DFT results

- 2H-gold, +1.6% (11-20) biaxial strain: PET-OMat-S (machine-learned potential) energy relative to the unstrained cell 1.886 meV/atom, mean in-plane stress, positive in tension 1.226 GPa